We ran DFT-r2SCAN on V3Rh2Pt3 (Immm) and found that its largest sphere-integrated spin magnetisation is 1.63 μ_B.
We ran DFT-r2SCAN on Ti₄Au₃Al₂ (C2/m, monoclinic) and found that its largest sphere-integrated spin magnetisation is 0.68 μ_B.
When hexagonal tricobalt nitride is calculated with DFT-r2SCAN, the largest sphere-integrated spin magnetisation is 1.35 μ_B and the E(best non-AM order) − E(best AM order) is -34 meV per magnetic atom.
When Li9Co7O16 (P-1) is calculated with r2SCAN+U, the largest sphere-integrated spin magnetisation is 0.89 μ_B.
When MnCr₂Se₄ (C2/m, monoclinic) is calculated with DFT-r2SCAN, the largest sphere-integrated spin magnetisation is 4.30 μ_B.
We ran DFT-r2SCAN on BaLa2Mn6Si6 (I4/mmm) and found that its largest sphere-integrated spin magnetisation is 3.56 μ_B and its E(best non-AM order) − E(best AM order) is -17 meV per magnetic atom.
When MgGeIrO₆ (P3̄1c, trigonal) is calculated with DFT-r2SCAN, the largest sphere-integrated spin magnetisation is 1.01 μ_B.
We ran r2SCAN+U+rVV10 on K4Ti4OBr12 (C2/m) and found that its largest sphere-integrated spin magnetisation is 0.97 μ_B.
We ran DFT-r2SCAN on Y₄Sc₃Pd₂ (C2/m, monoclinic) and found that its largest sphere-integrated spin magnetisation is 0.17 μ_B.
When PuBO₃ (P2₁/m, monoclinic) is calculated with r2SCAN+U, the largest sphere-integrated spin magnetisation is 4.45 μ_B.
We ran DFT-r2SCAN on WFe₃Pt₁₂ (P4/mmm, tetragonal) and found that its largest sphere-integrated spin magnetisation is 3.60 μ_B.
We ran DFT-r2SCAN on FeCuAl2 (P4/mmm) and found that its largest sphere-integrated spin magnetisation is 1.95 μ_B.